HSE03 gives CoAuAgSn2 (space group P3m1, No. 156) a total magnetic moment per atom of 0.2 μ_B/atom.